First-principles data

a-La2Si2O7, reaction La-O + CH3OH → La-OCH3 + H-O of one molecule with one La-O bond, at one 2.74 Å bond picked as typical, with the attacked La bonded to 7 O, and the leaving O to 4 La at angles of 94°, 105° and 133° to the bond, with the molecule beside it, before it reacts; r2SCAN+rVV10 (remark: a learned potential made the glass; other bonds change too); La(attacked)–O(leaving) distance: 3.63 Å; r(La_attacked–O_molecule): 2.37 Å; O(molecule)–H(transferred) distance: 1.19 Å; O(leaving)–H(transferred) distance: 3.52 Å